Computed values

formula; space group; case; functional; remark; defect formation enthalpy ΔH_f [eV]
trigonal TaWC; P3̄m1; V_Ta⁰ defect (site 1 of 2), pure-element reservoirs, 48-atom supercell; r2SCAN; -; 4.55
LaBiRu2O6; R3; neutral Ru vacancy (site 2 of 2), 30-atom cell, from the pure elements; PBEsol; doubtful: the cell, or its vacuum, may be too small for this result; -0.56
monoclinic Ag₃PtF₇; Cm; Liᵢ⁰ defect, pure-element reservoirs, 33-atom supercell; PBEsol; -; -2.45
monoclinic ordered Sr₀.₇₅Ca₀.₂₅Rh₂; Cm; V_Rh⁰ defect (site 2 of 4), pure-element reservoirs, 36-atom supercell; r2SCAN; -; 1.09
trigonal WTiSi₃C₅; P3m1; V_C⁰ defect (next to 3 Si and 1 W), pure-element reservoirs, 40-atom supercell; r2SCAN+SOC; doubtful: it includes the strain energy of another functional's geometry; 1.85
tetragonal V₄W₃Mn; P4/mmm; Vac_W⁰ defect (8-fold site), pure-element reservoirs, 32-atom supercell; r2SCAN; -; 3.79
orthorhombic Y₅Rh₂Pt; Fmmm; Y_Rh⁰ defect, pure-element reservoirs, 32-atom supercell; PBEsol; -; 3.94
Hf2TaS2Se4; P3m1; neutral Ta-on-Hf antisite (next to 3 S and 3 Se), 36-atom cell, from the pure elements; r2SCAN+D3(BJ); -; 2.15
Ba2CuTeO6; I4/mmm; neutral H interstitial, 30-atom cell, from the pure elements; MACE-MPA-0 (machine-learned potential); -; -1.05
BaLaFeBiO6; Cm; neutral Bi interstitial, 30-atom cell, from the pure elements; r2SCAN; -; 5.73
rhombohedral SrHfO₃; R3̄; V_O⁰ defect, pure-element reservoirs, 30-atom supercell; HSE06; doubtful: it includes the strain energy of another functional's geometry; 6.73
hexagonal Ta₂PdAl₃; P6₃/mmc; V_Al⁰ defect, pure-element reservoirs, 36-atom supercell; HSE06; doubtful: it includes the strain energy of another functional's geometry; 3.15